First-principles data

At the r2SCAN+rVV10 level, polar orthorhombic (Pca21) Hf0.5Zr0.5O2 with Sc on 6.25% of the cation sites and compensating vacancies on 1.56% of the O sites ((001) film at +1% biaxial strain, one quasi-random Hf15Zr15Sc2O63 cell) shows a mean Bader net atomic charge on scandium of 2.12 e, a mean Bader net atomic charge on hafnium of 2.73 e, a mean Bader net atomic charge on zirconium of 2.69 e and a mean Bader net atomic charge on oxygen of -1.36 e.